compound	system	theory	remark	result
clean (100)-oriented TiN surface	reaction C5H13O2Si* + H2 → C5H14O2Si + H* at a full inhibitor layer of trimethoxy(propyl)silane (bound by Si(nPr)(OMe)3 → SiC5H13O2* + CH3O*; 1.7 per nm²), 1.78 nm² cell	RPBE//r²SCAN+rVV10	r2SCAN+rVV10 missed its lab check on layers' densities and losses	reaction energy between isolated reactants and isolated products -0.22 eV
amorphous SiO2 with 4.1 OH per 100 Å² of surface	reaction O-H* + Si2Cl6 → O-SiCl3* + SiHCl3, 1.45 nm² cell	rev-vdW-DF2//r²SCAN+rVV10	not checked against measurements; one patch of a glass that a learned potential made; the slab has a lower form	reaction energy with the products still adsorbed, referenced to the separated reactants -1.81 eV; reaction energy between isolated reactants and isolated products -1.25 eV; reaction energy between isolated reactants and isolated products, surface annealed -1.37 eV; E_des of the gaseous product 0.57 eV
decomposition step of surface-bound cyclic CH2CH2CH2CH2CHCH to cyclic CH2CH2CH2CHCHCH plus adsorbed H on Mo(110)	-	optB88-vdW//rev-vdW-DF2	not checked against measurements	energy change of the surface reaction, each species adsorbed on its own -0.49 eV
conversion of adsorbed AlH(CH3)2 and adsorbed ScBr3 into adsorbed AlH(CH3)2Br and adsorbed ScBr2 on Al/Sc-terminated Al3Sc(111)	-	optB88-vdW//rev-vdW-DF2	this method puts whole depositions too far uphill	energy change of the surface reaction, each species adsorbed on its own 0.80 eV